| formula | symmetry | system | theory | remark | result |
|---|---|---|---|---|---|
| β-silicon nitride | - | H_{i}–C_{N} center, charge -1, spin 1/2, on the N site with 3 Si at a mean 1.74 Å, about Cs symmetry, nucleus: N with 3 Si at 1.71 to 1.74 Å, 1.74 Å from the atom with the most spin, mean of 2 alike, the lower in isotropic coupling's size of 2 such | DD-PBE0 on HSE06 geometries | this charge is never the stable one | a_iso(¹⁴N) 13.6 MHz; ¹⁴N anisotropic hyperfine constant b (A∥ = a + 2b) 1.13 MHz; e²Qq/h (¹⁴N) -2.36 MHz; integrated spin magnetization in the atom's Voronoi volume 0.042 electrons |
| Si2N2O | Cmc21 | vacancy of Si, charge -3, spin 1/2, about C1 symmetry, nucleus: N with 2 Si at 1.63 Å, 3.0 Å from the atom with the most spin | DD-PBE0 on HSE06 geometries | - | a_iso(¹⁴N) 10.4 MHz; ¹⁴N anisotropic hyperfine constant b (A∥ = a + 2b) 1.54 MHz; e²Qq/h (¹⁴N) -1.02 MHz; integrated spin magnetization in the atom's Voronoi volume 0.030 electrons |
| wurtzite GaN | P63mc | B on Ga's site next to interstitial N, charge +1, spin 1, about Cs symmetry, nucleus: N with 1 N at 1.27 Å and 2 Ga at 1.96 Å, part of the defect, 1.27 Å from the atom with the most spin | hybrid DFT (HSE06) | - | a_iso(¹⁴N) 11.6 MHz; ¹⁴N anisotropic hyperfine constant b (A∥ = a + 2b) 12.6 MHz; e²Qq/h (¹⁴N) 0.97 MHz; quadrupole asymmetry parameter 0.69; integrated spin magnetization in the atom's Voronoi volume 0.759 electrons; atomic s spin population ρ_s (PAW sphere) 0.017 electrons |
| w-aluminum nitride | - | point defect V_{N}, charge +2, spin 1/2, about C3v symmetry, nucleus: N with 4 Al at 1.83 to 1.92 Å, 1.83 Å from the atom with the most spin, mean of 6 alike | r2SCAN on HSE06 geometries | in a test radical the isotropic part was over 25% off the all-electron value | a_iso(¹⁴N) 4.01 MHz; ¹⁴N anisotropic hyperfine constant b (A∥ = a + 2b) 1.12 MHz |